First-principles data

According to r2SCAN, an O atom (bonded to 1 In, 1 Ga and 1 Zn; 3.65 Å from the defect) at interstitial H (charge +1; as a hydroxyl; nearest metals Ga at 2.3 Å, Zn at 2.6 Å, In at 2.6 Å, Zn at 3.1 Å and Zn at 3.4 Å) in amorphous InGaZnO$_{4}$ with a low mass density of 5.24 g cm⁻³ (remark: not checked against measurements; a learned potential made the glass; without the cell's charged background, about 0.2 eV higher per unit of positive charge; with the core hole its sign may differ) has an initial-state oxygen 1s core-electron binding energy minus its mean value in the film without defects of 0.02 eV and an O 1s BE shift (initial state only, same atom, defective minus pristine) of 0.11 eV. According to r2SCAN, an O atom (bonded to 2 In, 1 Ga and 1 Zn; 3.31 Å from the defect) at interstitial H (charge -1; as a hydroxyl; nearest metals Zn at 2.3 Å, Zn at 2.5 Å, In at 2.5 Å, In at 2.8 Å and Ga at 3.0 Å) in amorphous In-Ga-Zn oxide (In:Ga:Zn = 3:1:1) (remark: not checked against measurements; a learned potential made the glass; metals trap two of the electrons, and in HSE06 such forms are almost never as stable as charge +1; includes a lasting rearrangement of the glass; without the cell's charged background, about 0.2 eV higher per unit of positive charge; with the core hole its sign may differ) has an initial-state oxygen 1s core-electron binding energy minus its mean value in the film without defects of 0.27 eV and an O 1s BE shift (initial state only, same atom, defective minus pristine) of 0.09 eV. At the r2SCAN level, an O atom (bonded to 1 In, 1 Ga and 1 Zn; 3.77 Å from the defect) at an O vacancy holding two H (charge +2; as one H on metal and a hydroxyl; the missing O was bonded to 2 In and 1 Ga; nearest metals Ga at 1.8 Å, In at 2.2 Å, In at 2.4 Å, Ga at 3.4 Å and Zn at 3.5 Å) in amorphous In-Ga-Zn oxide (In:Ga:Zn = 3:1:2) (remark: not checked against measurements; a learned potential made the glass; without the cell's charged background, about 0.2 eV higher per unit of positive charge; with the core hole its sign may differ) shows an initial-state oxygen 1s core-electron binding energy minus its mean value in the film without defects of -0.07 eV and an O 1s BE shift (initial state only, same atom, defective minus pristine) of 0.27 eV. At the r2SCAN level, an O atom (bonded to 3 Ga; 3.51 Å from the defect) at interstitial H (charge -1; as a hydroxyl; nearest metals Ga at 2.4 Å, Ga at 2.4 Å, Ga at 2.8 Å, Ga at 3.2 Å and Ga at 3.4 Å) in amorphous Ga2O3 (remark: not checked against measurements; a learned potential made the glass; metals trap two of the electrons, and in HSE06 such forms are almost never as stable as charge +1; includes a lasting rearrangement of the glass; without the cell's charged background, about 0.2 eV higher per unit of positive charge; with the core hole its sign may differ) shows an initial-state oxygen 1s core-electron binding energy minus its mean value in the film without defects of 0.09 eV and an O 1s BE shift (initial state only, same atom, defective minus pristine) of -0.32 eV. According to r2SCAN, an O atom (bonded to 4 Zn; 3.80 Å from the defect) at interstitial H (charge -1; as a hydroxyl; nearest metals Zn at 2.4 Å, Ga at 2.5 Å, Zn at 2.5 Å, Zn at 2.5 Å and Ga at 3.0 Å) in a-Ga-Zn-O (cation ratio Ga:Zn = 1:2) (remark: not checked against measurements; a learned potential made the glass; metals trap two of the electrons, and in HSE06 such forms are almost never as stable as charge +1; without the cell's charged background, about 0.2 eV higher per unit of positive charge; with the core hole its sign may differ) has an initial-state oxygen 1s core-electron binding energy minus its mean value in the film without defects of -0.43 eV and an O 1s BE shift (initial state only, same atom, defective minus pristine) of 0.01 eV. According to r2SCAN, an O atom (neighbours Ga at 1.80 Å (which has 4 O), Ga at 1.89 Å (5 O), Ga at 1.94 Å (3 O); 3.1 Å from the defect) at an O vacancy holding one H (charge -1; as H on metal; the missing O was bonded to 2 Ga and 2 Zn; nearest metals Ga at 1.5 Å, Ga at 1.6 Å, Zn at 1.9 Å, Zn at 2.4 Å and Zn at 2.9 Å) in a-Ga-Zn-O (cation ratio Ga:Zn = 1:1) (remark: not checked against measurements; a learned potential made the glass; metals trap two of the electrons, and in HSE06 such forms are almost never as stable as charge +1; without the cell's charged background, about 0.2 eV higher per unit of positive charge; with the core hole its sign may differ) has an initial-state oxygen 1s core-electron binding energy minus its mean value in the film without defects of -0.85 eV and an O 1s BE shift (initial state only, same atom, defective minus pristine) of -0.41 eV. According to r2SCAN, an O atom (bonded to 2 In and 1 Ga; 2.87 Å from the defect) at interstitial H (charge -1; as H on metal; nearest metals In at 1.8 Å, In at 2.0 Å, Ga at 3.2 Å, In at 3.3 Å and Zn at 3.5 Å) in In-Ga-Zn oxide (amorphous, 10:1:1 metal atomic ratio) (remark: not checked against measurements; a learned potential made the glass; usually not the lowest form at this charge; without the cell's charged background, about 0.2 eV higher per unit of positive charge; with the core hole its sign may differ) has an initial-state oxygen 1s core-electron binding energy minus its mean value in the film without defects of -0.06 eV and an O 1s BE shift (initial state only, same atom, defective minus pristine) of -0.23 eV. According to r2SCAN, an O atom (neighbours In at 2.08 Å (which has 5 O), In at 2.16 Å (6 O), In at 2.19 Å (5 O), In at 2.33 Å (6 O); 2.54 Å from the defect) at an O vacancy (charge 0; the missing O was bonded to 3 In and 1 Zn; nearest metals Zn at 1.6 Å, In at 2.0 Å, In at 2.2 Å, In at 2.4 Å and In at 3.6 Å) in In-Ga-Zn oxide (amorphous, 5:1:3 metal atomic ratio) (remark: not checked against measurements; a learned potential made the glass; it may ionize in a larger cell; with the core hole its sign may differ) has an initial-state oxygen 1s core-electron binding energy minus its mean value in the film without defects of 0.21 eV and an O 1s BE shift (initial state only, same atom, defective minus pristine) of 0.42 eV. According to r2SCAN, an O atom (of a hydroxyl; neighbours Ga at 1.89 Å (which has 4 O), Zn at 2.05 Å (3 O), Zn at 2.26 Å (5 O); H at 0.976 Å; 0.98 Å from the defect) at interstitial H (charge -1; as a hydroxyl; nearest metals Zn at 2.4 Å, Zn at 2.5 Å, Ga at 2.5 Å, Ga at 2.8 Å and In at 3.2 Å) in amorphous In-Ga-Zn oxide (In:Ga:Zn = 1:1:4) (remark: not checked against measurements; a learned potential made the glass; it may ionize in a larger cell; metals trap two of the electrons, and in HSE06 such forms are almost never as stable as charge +1; includes a lasting rearrangement of the glass; without the cell's charged background, about 0.2 eV higher per unit of positive charge; with the core hole its sign may differ) has an initial-state oxygen 1s core-electron binding energy minus its mean value in the film without defects of 0.84 eV and an O 1s BE shift (initial state only, same atom, defective minus pristine) of 0.53 eV. According to r2SCAN, an O atom (bonded to 2 In and 1 Ga; 2.93 Å from the defect) at an O vacancy holding two H (charge 0; as two H on metals; the missing O was bonded to 1 In and 2 Ga; nearest metals Ga at 1.9 Å, Ga at 2.0 Å, In at 2.2 Å, In at 3.2 Å and Ga at 3.2 Å) in a-In-Ga-O (cation ratio In:Ga = 1:1) (remark: not checked against measurements; a learned potential made the glass; with the core hole its sign may differ) has an initial-state oxygen 1s core-electron binding energy minus its mean value in the film without defects of -0.34 eV and an O 1s BE shift (initial state only, same atom, defective minus pristine) of 0.10 eV. At the r2SCAN level, an O atom (bonded to 1 In and 2 Ga; 3.53 Å from the defect) at interstitial H (charge +1; as a hydroxyl; nearest metals Ga at 2.4 Å, Zn at 2.7 Å, In at 2.7 Å, Ga at 2.8 Å and In at 3.0 Å) in In-Ga-Zn oxide (amorphous, 1:2:1 metal atomic ratio) (remark: not checked against measurements; a learned potential made the glass; without the cell's charged background, about 0.2 eV higher per unit of positive charge; with the core hole its sign may differ) shows an initial-state oxygen 1s core-electron binding energy minus its mean value in the film without defects of 0.34 eV and an O 1s BE shift (initial state only, same atom, defective minus pristine) of 0.10 eV. At the r2SCAN level, an O atom (bonded to 1 In, 1 Ga and 1 Zn; 3.78 Å from the defect) at an O vacancy (charge 0; the missing O was bonded to 2 In and 1 Zn; nearest metals In at 1.6 Å, In at 2.3 Å, Ga at 2.8 Å, Zn at 2.9 Å and Ga at 3.4 Å) in In-Ga-Zn oxide (amorphous, 3:2:1 metal atomic ratio) (remark: not checked against measurements; a learned potential made the glass; with the core hole its sign may differ) shows an initial-state oxygen 1s core-electron binding energy minus its mean value in the film without defects of -0.87 eV and an O 1s BE shift (initial state only, same atom, defective minus pristine) of 0.01 eV. According to r2SCAN, an O atom (bonded to 4 In; 2.96 Å from the defect) at interstitial H (charge -1; as H on metal; nearest metals In at 1.8 Å, In at 1.9 Å, In at 3.2 Å, In at 3.3 Å and In at 3.4 Å) in amorphous In2O3 (remark: not checked against measurements; a learned potential made the glass; usually not the lowest form at this charge; includes a lasting rearrangement of the glass; without the cell's charged background, about 0.2 eV higher per unit of positive charge; with the core hole its sign may differ) has an initial-state oxygen 1s core-electron binding energy minus its mean value in the film without defects of 0.37 eV and an O 1s BE shift (initial state only, same atom, defective minus pristine) of 0.16 eV. At the r2SCAN level, an O atom (bonded to 2 Ga and 1 Zn; 2.94 Å from the defect) at an O vacancy (charge 0; the missing O was bonded to 1 Ga and 3 Zn; nearest metals Zn at 1.5 Å, Ga at 1.5 Å, Zn at 2.0 Å, Zn at 2.3 Å and Zn at 3.4 Å) in amorphous In-Ga-Zn oxide (In:Ga:Zn = 1:3:6) (remark: not checked against measurements; a learned potential made the glass; with the core hole its sign may differ) shows an initial-state oxygen 1s core-electron binding energy minus its mean value in the film without defects of 0.10 eV and an O 1s BE shift (initial state only, same atom, defective minus pristine) of 0.09 eV. At the r2SCAN level, an O atom (bonded to 3 In; 1.76 Å from the defect) at an O vacancy (charge +2; the missing O was bonded to 4 In; nearest metals In at 2.3 Å, In at 2.5 Å, In at 2.6 Å, In at 2.7 Å and Zn at 3.2 Å) in amorphous In-Zn oxide (In:Zn = 5:1) (remark: not checked against measurements; a learned potential made the glass; without the cell's charged background, about 0.2 eV higher per unit of positive charge; with the core hole its sign may differ) shows an initial-state oxygen 1s core-electron binding energy minus its mean value in the film without defects of -0.15 eV and an O 1s BE shift (initial state only, same atom, defective minus pristine) of -0.32 eV. At the r2SCAN level, an O atom (bonded to 3 Ga; 3.04 Å from the defect) at an O vacancy (charge 0; the missing O was bonded to 3 Ga; nearest metals Ga at 1.4 Å, Ga at 1.5 Å, Ga at 2.1 Å, Ga at 3.2 Å and Ga at 3.3 Å) in a-Ga-Zn-O (cation ratio Ga:Zn = 5:1) (remark: not checked against measurements; a learned potential made the glass; with the core hole its sign may differ) shows an initial-state oxygen 1s core-electron binding energy minus its mean value in the film without defects of -0.50 eV and an O 1s BE shift (initial state only, same atom, defective minus pristine) of -0.03 eV.